Computed values

At the SCAN level, a neutral native Ta interstitial (Taᵢ) in TaWSe₂Te₂ (space group P3m1) (24-atom host supercell) (remark: doubtful: the cells may differ in a second way, such as a distortion that only some of them made, so their differences needn't come from the stated change) shows a near-Fermi-level density of states (DOS, window half-width ≈ 0.4 eV) of 0.422 states/eV per atom.
According to rev-vdW-DF2, a free-standing 2D crystal of ordered W₀.₅Mo₀.₅Te₂ (space group C2/m) (1-layer slab) has an ionization potential of 5.00 eV.
At the PW91 level, ordered AlP₀.₅Sb₀.₂₅As₀.₂₅ (space group Pm) (remark: doubtful: it includes the strain energy of another functional's geometry) shows an Al₂PAs–Al₂PSb mixing energy (R3m endmembers as reference) of 10.97 meV per atom.
According to DFT (PBEsol), a sheet of Pd3P2S8 (space group P-3m1) (2 layers) has an electron affinity of 4.68 eV.